wurtzite ZnO [P63mc], Pd on Zn's site, in its lowest form at each charge
functional: HSEsol
remark: not checked against measurements
lowest principal value of the elastic dipole (positive if it expands the crystal) (charge 0): 2.9 eV
middle principal value of the elastic dipole (positive if it expands the crystal) (charge 0): 3.6 eV
highest principal value of the elastic dipole (positive if it expands the crystal) (charge 0): 8.2 eV

bare tetragonal SrTiO3(001), SrO-ended, ordered monolayer of the alcohol C8H18O (R-OH → RO* + H*, R = octyl, H* on a surface anion), molecules packed at 3.3 per nm², 1 to a cell
functional: rev-vdW-DF2
remark: this kind of calculation missed its lab check; such changes were mostly too negative
change in work function on coating (the step in the vacuum level, with no band bending): 1.33 eV

4H-SiC, Si-site La (LaSi), 4H polytype, quasicubic silicon site, -1 charge state
functional: PBEsol (partly with r2SCAN force constants) + T-matrix
remark: not checked against measurements; the defect's scattering is probably a little low; a charged defect's resonance can depend on the cell's size; from a small supercell, whose images affect the defect strongly
lowest resonant phonon-scattering frequency (sharp or broad, from the scattering phase shifts): 2.7 THz

SiO2(101) surface in the α-cristobalite phase with a silanol number of 4.9 OH/nm² (single silanols), etch step (*O)3SiCl + HCl(g) + H2O(g) → (*O)2SiCl2 + *OH + H2O(g) (HCl breaking the Si-O back bond, with H2O as the proton's relay), 1.63 nm² surface cell
functional: r2SCAN+rVV10
remark: not checked against measurements; a better way to the gas may need less
desorption energy of the gaseous product: 0.44 eV

α-Al2O3 [R-3c], Ga on Al's site next to interstitial H, net spin 0 μB at charge +1 and 1 μB at charge 0, in a metastable form at charge 0
functional: r2SCAN
remark: one charge is never the lowest (negative U); this method missed its lab check
transition level above valence band (+1/0): 6.09 eV
transition level below conduction band (+1/0): 1.06 eV

SiHCl3* → SiHCl2* + Cl* on F-precovered, Si-terminated Mo3Si(110) (14.8 F/nm²), surface cell area 1.35 nm²
functional: r2SCAN+rVV10//rev-vdW-DF2
remark: the same calculation in rev-vdW-DF2 missed its lab check on clean surfaces' barriers; the surface itself rearranges; the layer rearranges into a lower form than its reference; the layer has a lower arrangement that the search missed; the barrier may be too high, as the path starts above the reactants' lowest state; counts from the reactant's rearranged layer; the top may be too high, as its layer is in a higher form than the reactant's; may include a further rebuilding of the surface; a lower path may have been missed
activation barrier from the adsorbed reactant: 3.35 eV

Co(0001) with no preadsorbed species, band of the Mo-Cl stretch of Cl bonded to Co and Mo (mixed with the symmetric Co-O stretch of O bonded to two Co and Mo; 2 modes per cell) at the reacting site after the step MoO2Cl2 → MoOCl2* + O*, cell area 0.8 nm²
functional: r2SCAN+rVV10
remark: not checked against measurements; the product may have lower forms
infrared intensity (per cell, field normal to the surface): 4.8 km/mol

amorphous In-Ga oxide (In:Ga = 1:2), In atom (bonded to 6 O; 3.81 Å from the defect) at interstitial H (charge -1; as H on metal; nearest metals Ga at 1.8 Å, In at 2.0 Å, In at 2.7 Å, Ga at 3.2 Å and In at 3.4 Å)
functional: r2SCAN
remark: not checked against measurements; a learned potential made the glass; usually not the lowest form at this charge; without the cell's charged background, about 0.2 eV higher per unit of positive charge; with the core hole its sign may differ
initial-state In 1s binding-energy shift (relative to its element's mean in the defect-free film): -0.82 eV
initial-state In 1s binding-energy shift (relative to the same atom without the defect): -0.11 eV